DFT results

| Compound | System | Theory | Remark | Activation barrier from the separately adsorbed reactants [eV] |
|---|---|---|---|---|
| reaction Zr(CH3)2Cp2* + H* → Zr(CH3)Cp2* + CH4* on Si-terminated ZrSi2(021) (axes c < a < b) | - | r²SCAN+rVV10//rev-vdW-DF2 | the same calculation in rev-vdW-DF2 missed its lab check | 1.48 |
| reaction Ir(cod)* + O* → Ir(cyclo[CH2CH2CHCHCH2CHCHCH])* + OH* on Ir(100) | cod: 1,5-cyclooctadiene | RPBE//rev-vdW-DF2 | - | 1.29 |
| reaction IrF2* + H* → IrF* + HF* on Si-terminated IrSi(011) (axes b < a < c) precovered with 10.2 F per nm² | 1.57 nm² cell | RPBE//rev-vdW-DF2 | the surface itself rearranges; the layer rearranges into a lower form than its reference; an adsorbed state may be short-lived; the layer has a lower arrangement that the search missed; the search may have missed a lower arrangement of the layer; may include a further rebuilding of the surface | 0.72 |
| the reaction SiH4* + F* → SiH3* + HF* on Si/Ti-terminated Ti5Si3(0001) | - | rev-vdW-DF2 | this method missed its lab check; the program warned about an electronic state; a lower path, on which other bonds change too, may exist; a much lower path may exist | 3.05 |
| reaction Mo(N(CH3)2)2* + H* → Mo(N(CH3)2)* + HN(CH3)2* on Mo/Si-terminated tetragonal MoSi2(110) | - | rev-vdW-DF2 | this method missed its lab check; the saddle is only one stage's, and another may be higher; DFT didn't follow the whole path | 1.31 |
| the reaction Hf(NH2)CpCl3* + H* → Hf(NH2)CpCl2* + HCl* on Hf/N-terminated HfN(100) | - | RPBE//rev-vdW-DF2 | a reactant or product has no intact minimum | 3.80 |
| surface reaction Zn(C2H5)2(ads) + WCl6(ads) → Zn(C2H5)2Cl(ads) + WCl5(ads) on W(110) | - | rev-vdW-DF2 | this method missed its lab check; only an estimate, as no saddle converged | 0.61 |
| elementary step H2O* + F* ⟶ HF* + OH* on F-precovered Rh(111) at 11.9 F per nm² | 1.01 nm² cell | optB88-vdW//rev-vdW-DF2 | the same calculation in rev-vdW-DF2 missed its lab check on clean surfaces' barriers; the barrier may be too low, as DFT didn't follow the whole path | 0.85 |
| step Al(CH3)3* + ZrF4* → Al(CH3)3F* + ZrF3* on ZrAl3(110) (D0_23 structure, Al-terminated) | - | RPBE//rev-vdW-DF2 | the barrier may be too low, as DFT didn't follow the whole path | 1.38 |
| elementary step Mo(CH2CHCH2)4* + O* ⟶ Mo(CH2CHCH2)3* + CH2CH(CH2)O* on O-precovered Mo(110) at 9.1 O per nm² | 1.75 nm² cell | RPBE//rev-vdW-DF2 | the barrier may be far too high, as the path may not begin at the reactant's lowest pose; the path's real top is probably higher; only an estimate, as no saddle converged | 3.20 |
| reaction Cu(Cp)* + H* → Cu* + CpH* on Al/Cu-terminated η2-CuAl(001) (axes b < c < a) | - | rev-vdW-DF2 | this method missed its lab check; the saddle is only one stage's, and another may be higher; DFT didn't follow the whole path | 1.24 |
| reaction Ru(acac)2(CO)2* + O* → Ru(acac)2(CO)* + CO2* on Ru(0001) precovered with 5.0 O per nm² | 1.59 nm² cell, acac: acetylacetonate | RPBE//rev-vdW-DF2 | the barrier may be too low, as DFT didn't follow the whole path; DFT didn't follow the whole path | 1.61 |